Computed values

crystal	symmetry	system	theory	remark	result
a-Al2O3 (7.2 OH/nm²)	-	(tert-butyl)(dimethylamino)dimethylsilane adsorbed, 1.11 nm² cell	transition-state theory on HSE06-D3(BJ)//r²SCAN+rVV10	not checked against measurements; one patch of a glass that a learned potential made; the slab has a lower form	Arrhenius activation energy of molecular desorption (250 °C) 1.06 eV; log10 of the rate constant of molecular desorption in s⁻¹ (150 °C) 6.4; log10 of the rate constant of molecular desorption in s⁻¹ (250 °C) 8.8; log10 of the rate constant of molecular desorption in s⁻¹ (350 °C) 10.5; log10 of the rate constant of molecular desorption in s⁻¹ (450 °C) 11.6
amorphous SiO2 with 4.1 F per nm²	-	reaction aniline → NHPh* + H* (by N-H scission, opening one of the surface's Si-O bonds), 1.45 nm² cell	optB88-vdW//r²SCAN+rVV10	r2SCAN+rVV10 missed its lab check on barriers; one patch of a glass that a learned potential made; the slab has a lower form	activation barrier (from the adsorbed state) 1.33 eV; transition-state energy (relative to the separated reactants) 0.45 eV
dissociative electron attachment to gas-phase AsCl2(SH) forming SH⁻ and AsCl2	-	-	B2GP-PLYP-D3(BJ)//ωB97X-D3(BJ)	not checked against measurements	thermochemical threshold energy at 0 K 0.27 eV
single Ru atom on free-standing monolayer 1H-WS2 with one S of the top layer substituted by O	-	-	HSE06+rVV10 on r²SCAN+rVV10 geometries	the same calculation in r2SCAN+rVV10 missed its lab check	binding energy (at its deepest site, against the free atom, positive if bound) 2.22 eV; energy relative to the free atom (at the transition state for passing through) 1.50 eV; energy relative to an adatom on the pristine sheet (at its deepest site) 0.01 eV; energy relative to an adatom on the pristine sheet (at the transition state for passing through) 3.73 eV
tantalum trialuminide	I4/mmm, no. 139	vacancies created by randomly removing Ta atoms, D022 structure, 6.2 per 100 lattice sites, or 25% of the Ta sites	LDA on PBEsol geometries	-	density of states at the Fermi level 0.27 states/(eV atom)
the Al-rich antiphase boundary on (1 0 0) with displacement vector 1/2[1 -1 1] in CsCl-type IrAl	-	-	RPBE	not checked against measurements	antiphase boundary energy (at the chemical potential of elemental Al) 0.579 J/m²
wurtzite AlN with Zn on 8.33% of the cation sites and Zr on 8.33% of the cation sites	-	(0001) film at -3% biaxial strain, one quasi-random Al40Zn4Zr4N48 cell	r²SCAN+rVV10	-	density 3.942 g/cm³; effective polar phonon frequency (perpendicular to c) 661 cm-1; effective polar phonon frequency (along c) 572 cm-1
a-HfO2 (6.7 OH/nm²)	-	reaction MoCl5 → MoCl4* + Cl* at a full inhibitor layer of aniline (bound by aniline + OH* → C6H6N* + H2O; 4.2 per nm²), less one molecule per cell,, 1.19 nm² cell, gas at 10 Pa	transition-state theory on optB88-vdW//r²SCAN+rVV10	not checked against measurements; from a constrained structure, not a true saddle; one patch of a glass that a learned potential made; with estimated vibrations	log10 of the rate constant of the reaction from the adsorbed state in s⁻¹ (400 °C) 8.3
Ir(111)-(2×2) with 0.25 ML of O in fcc sites	-	Al atom (bonded to 3 C, and to O of the surface) of intact adsorbed AlEt3, coverage 0.98 per nm²	PBEsol ΔSCF on r²SCAN+rVV10 geometries	not checked against measurements; at best metastable, as a reacted form is lower	core-level Al 2p3/2 binding-energy shift (relative to Al bonded to 3 C in gaseous AlEt3, after adding the adsorbate-free surface's work function) -1.59 eV
rhodium (211) surface with adsorbed OH	-	1.07 nm² cell	rev-vdW-DF2	-	work function (0.9 per nm²) 5.16 eV; mean Bader charge per adsorbate (0.9 per nm²) -0.42 e; work function (3.7 per nm²) 5.12 eV; mean Bader charge per adsorbate (3.7 per nm²) -0.42 e; work function (5.6 per nm²) 5.03 eV; mean Bader charge per adsorbate (5.6 per nm²) -0.41 e
β-Si3N4(0001) with 6.0 NH2 and 6.0 NH per nm²	-	reaction N-H* + SiMe3(NHSiMe3) → N-SiMe3* + SiMe3(NH2) (first ligand exchange), 1.50 nm² cell	transition-state theory on ωB97M-V//r²SCAN+rVV10 with a CCSD(T) cluster correction	r2SCAN+rVV10 missed its lab check on barriers	log10 of the rate constant of crossing the barrier in s⁻¹ (from the adsorbed state, 100 °C) -17.6; log10 of the rate constant of crossing the barrier in s⁻¹ (from the adsorbed state, 200 °C) -11.5; log10 of the rate constant of crossing the barrier in s⁻¹ (from the adsorbed state, 300 °C) -7.5; log10 of the rate constant of crossing the barrier in s⁻¹ (from the adsorbed state, 400 °C) -4.7
the gas-phase dissociative electron attachment e⁻ + Al(OEt)3 → Al(OEt)2⁻ + OEt	-	-	PBE0-D3(BJ)//ωB97X-D3(BJ)	not checked against measurements; a structure keeps a stray imaginary mode	thermochemical threshold energy at 0 K 3.15 eV
clean NiAl(110)	-	surface Ni atom (bonded to 6 Al and 4 Ni, and to Al of the adsorbate; 0.2 Å below the adsorbate-free surface's top heavy atom) beside intact adsorbed AlMe2Cl, coverage 1.08 per nm²	RPBE ΔSCF on r²SCAN+rVV10 geometries	its lab check passed, but had no case like this	core-level Ni 2p3/2 binding energy (from the Fermi level, calibrated to one measured line) 852.96 eV; core-level Ni 2p3/2 binding-energy shift (relative to the substrate's own line) 0.09 eV
HCl(ads) on PtSi(011) (b < a < c setting) with outermost Si layer	-	-	optB88-vdW//rev-vdW-DF2	the same calculation in rev-vdW-DF2 missed its lab check on binding energies	harmonic free energy of adsorption at 10 Pa (200 °C) 0.67 eV; harmonic free energy of adsorption at 10 Pa (300 °C) 0.87 eV; harmonic free energy of adsorption at 10 Pa (400 °C) 1.06 eV
vapor-phase elimination of atomic F from CF3OCHF2 to give CF3OCHF	-	parent molecule: difluoromethyl trifluoromethyl ether	B2GP-PLYP-D3(BJ)//ωB97X-D3(BJ)	not checked against measurements	bond dissociation energy at 0 K 5.16 eV
hafnium adatom on free-standing single-layer 1T-PtSe2	-	-	HSE	the same atoms are lower as another defect; the spin is unsure; such sites, shapes and spins missed their lab check	net spin moment (charge +2) 2 μB
scission of SiH3Cl* into SiH2Cl* and H* on the (011) face of IrSi terminated by Si (axes b < a < c)	-	-	RPBE//rev-vdW-DF2	-	energy of the transition state relative to the gas-phase reactant 0.28 eV
polar orthorhombic (Pca21) Hf0.75Zr0.25O2 with uncompensated vacancies on 4.69% of the O sites	-	stress-free, one quasi-random Hf24Zr8O61 cell	r²SCAN	not checked against measurements	Hill bulk modulus 209 GPa; Hill shear modulus 108 GPa
disilicon dinitride oxide	Cmc21, no. 36	F at the N position	r²SCAN	-	unpaired electrons (charge +2) 0.0; unpaired electrons (charge 0) 0.0; unpaired electrons (charge -1) 1; unpaired electrons (charge -2) 0.0; local moment on the F atom (charge -1, in its PAW sphere) 0.04 μB
V_N near the Al0.25Ga0.75N/GaN(0001) interface, with the Al0.25Ga0.75N pseudomorphic	-	3.6 Å into the GaN from interface 2, the N face, (000-1), of GaN against Al0.25Ga0.75N, at a site bonded to 4 Ga	HISS	one site in one model; shallow levels aren't counted	stable charge with the Fermi level at the VBM of GaN 3 e; stable charge with the Fermi level at the CBM of GaN -1 e
dissociation of adsorbed CoH into adsorbed Co and adsorbed H on Co/Si-terminated CoSi(100)	-	-	harmonic transition-state theory on RPBE//rev-vdW-DF2	-	log10 of the forward rate constant in s⁻¹ (200 °C) 8.6; log10 of the forward rate constant in s⁻¹ (300 °C) 9.5; log10 of the forward rate constant in s⁻¹ (400 °C) 10.1
Ti2Pd3	Cmcm, no. 63	r2SCAN structure, axes c < b < a	LAK	-	product ρλ of resistivity and mean free path (constant mean free path, along a) 23.1 ×10⁻¹⁶ Ω m²; product ρλ of resistivity and mean free path (constant mean free path, along b) 15.9 ×10⁻¹⁶ Ω m²; product ρλ of resistivity and mean free path (constant mean free path, along c) 14.8 ×10⁻¹⁶ Ω m²; product ρλ of resistivity and mean free path (constant mean free path, from the conductivity's mean over directions) 17.3 ×10⁻¹⁶ Ω m²
atomic F on the Si-terminated C54-TiSi2(111) surface	-	axes a < b < c, the most weakly bound atom of an adsorbed layer of 10.3 F atoms/nm² (7 per cell), with the others left on the surface, most stable site	rev-vdW-DF2	the clean surface is partly reconstructed; the layer reconstructs the surface, and other reconstructions may be lower	largest displacement of a host atom (in the cell, from all its F atoms together) 1.63 Å; strain energy of the host lattice (in the cell, from all its F atoms together) 2.96 eV
bixbyite indium oxide	Ia-3, no. 206	Se at the O position, neutral, 1e20 defects/cm³	HSE06 (partly with r²SCAN force constants) + T-matrix and Boltzmann transport	the same calculation in r2SCAN missed its lab check	mean phonon-defect scattering rate from the force-constant change alone (0.5 THz) 0.044 ns⁻¹; mean phonon-defect scattering rate from the force-constant change alone (1 THz) 0.72 ns⁻¹; mean phonon-defect scattering rate from the force-constant change alone (1.5 THz) 4.3 ns⁻¹; mean phonon-defect scattering rate from the force-constant change alone (2 THz) 21 ns⁻¹; mean phonon-defect scattering rate from the force-constant change alone (3 THz) 88 ns⁻¹; mean phonon-defect scattering rate from the force-constant change alone (4 THz) 81 ns⁻¹